formula; symmetry; system; theory; remark; static dielectric constant; measured
InGa2ScN4; P3m1, No. 156; +1% strain along [0001], no Poisson relaxation; DFT-PBEsol; doubtful; 12.4; -
SiO2; P3121; +2.4% biaxial strain in the (0001) plane; DFT-r2SCAN; -; 4.4; unstrained SiO2 (hexagonal, P3121): static permittivity = 4.5 (at 1 MHz)
AlInN2; R-3m, No. 166; -; DFT-PBEsol; -; 28.7; -
t-hafnium oxide; -; +1% axial strain in the [001] direction; DFT-PBEsol; -; 71.3; unstrained HfO2 (phase not stated): static permittivity = 24
rorisite (CaFCl); -; -; DFT-PBE; -; 12.3; -
tetragonal lead titanate; -; -3% (001) biaxial strain; DFT-PBEsol; -; 34.7; unstrained PbTiO3 (tetragonal perovskite, P4mm): static permittivity = 200 (298 K)
potassium bifluoride; I4/mcm, No. 140; +0.75% axial strain in the [100] direction; DFT (LDA); -; 5.2; -
B1 rubidium iodide; -; -; DFT-r2SCAN; -; 4.8; static permittivity = 4.91 (NaCl type)
ZnInAlO4; Imma, No. 74; -; DFT-PBEsol; -; 11.3; -
scandium oxide; R-3c, No. 167; -; DFT-PBEsol; -; 20.4; Sc2O3 (Ia-3): static permittivity = 14.5
Pb2HfTiO6; P4mm; -; DFT-PBEsol; -; 155.7; -
Cd3ZnS4; P-43m, No. 215; -; DFT-PBEsol; doubtful; 9.7; -